First-principles data

r²SCAN run on TaCa3O6 (#148) (remark: has imaginary modes) finished: maximum imaginary frequency in the phonon spectrum (given as negative) = -23 1/cm
r²SCAN run on CdCu2SiTe2S2 (#5) finished: n for E ∥ (θ = 50° from z, φ = 180° from x) = 2.893, n_b = 2.958, n for E ∥ (θ = 40° from z, φ = 0° from x) = 3.018
r²SCAN run on Cu3NaF7 (#15), at T = 300 K finished: percentage ratio of third-order to harmonic forces under classical thermal sampling = 23, 4ph percentage of the scattering rate of heat-carrying modes = 23, wave-like tunneling share of κ_L in percent = 42
r2SCAN + SOC run on scheelite-type barium tungsten oxide (#88), mobile holes (h⁺) (remark: The holes are so heavy that they may hop rather than move in bands, which the calculation assumes) finished: largest ratio of power factor to scattering time at room temperature = 16 ×10¹⁰ W/(m K² s), largest ratio of power factor to scattering time at 600 K = 20 ×10¹⁰ W/(m K² s), largest ratio of power factor to scattering time at 900 K = 20 ×10¹⁰ W/(m K² s)
HSE06 + SOC run on K2SrCdSb2 (Pmc21) finished: a-axis Seebeck coefficient α_a (undoped, T = 600 K) = -386 uV/K, a-axis Seebeck coefficient α_a (undoped, T = 900 K) = -280 uV/K, b-axis Seebeck coefficient α_b (undoped, T = 600 K) = -615 uV/K, b-axis Seebeck coefficient α_b (undoped, T = 900 K) = -434 uV/K, undoped c-axis Seebeck coefficient at 600 K = -190 uV/K, undoped c-axis Seebeck coefficient at 900 K = -141 uV/K
r2SCAN+U and HSE06 run on KMnGa2(PO4)3·2H2O (#15) finished: frequency of the strongest IR mode = 3523 1/cm, intensity of the strongest IR band = 2138 km/mol, IR intensity summed over all modes = 18025 km/mol, max. polar LO freq. = 3546 1/cm
r²SCAN run on magnesiotaaffeite-2N'2S (Al8BeMg3O16), at T = 600 K finished: lattice thermal conductivity κ_L of an individual 100 nm crystallite along the a axis = 8.0 W m-1 K-1, κ_L along b in a single 100 nm grain = 8.0 W m-1 K-1, lattice thermal conductivity along the c axis within a single 100 nm grain = 6.7 W m-1 K-1
r²SCAN run on strontium metaphosphate (#14) finished: RMS atomic displacement (O, a axis, 298 K) = 0.110 angstrom, b-axis RMS displacement of O at 298 K = 0.117 angstrom, rms thermal displacement of O atoms parallel to c at 298 K = 0.121 angstrom
r2SCAN+U run on grattarolaite (Fe3O7P), at T = 300 K finished: κ_L = 4.4 W m-1 K-1, phonon thermal conductivity of the isotopically pure crystal = 4.4 W m-1 K-1, polycrystalline lattice thermal conductivity (100 nm grain size) = 3.4 W m-1 K-1, phononic thermal diffusivity = 1.7 mm²/s, isochoric heat capacity Cv = 2.50 MJ/(m³ K), heat-capacity-weighted anharmonic linewidth-to-frequency ratio in percent = 2.7
r2SCAN + SOC run on calcium arsenate fluoride (#2), negative charge carriers (e⁻) finished: S at carrier concentration 1e+18 cm⁻³ and T = 600 K = -494 uV/K, S at carrier concentration 1e+19 cm⁻³ and T = 600 K = -298 uV/K, S at carrier concentration 1e+20 cm⁻³ and T = 600 K = -125 uV/K
r²SCAN run on delta-Al3Ni2 (#164), at T = 600 K (remark: metallic, and in good metals electrons carry most of the heat; by r2SCAN, their part is 150 W/(m K) at 300 K; the lattice part leaves out scattering by electrons, so may be too high) finished: κ_L = 6.4 W m-1 K-1, phonon thermal conductivity of the isotopically pure crystal = 6.5 W m-1 K-1, polycrystalline lattice thermal conductivity (100 nm grain size) = 4.7 W m-1 K-1, phononic thermal diffusivity = 2.2 mm²/s, isochoric heat capacity Cv = 2.96 MJ/(m³ K), heat-capacity-weighted anharmonic linewidth-to-frequency ratio in percent = 2.2
r²SCAN run on SrGa3B4O12 (#155) (remark: without LO-TO splitting) finished: highest Γ-point phonon frequency = 1299 1/cm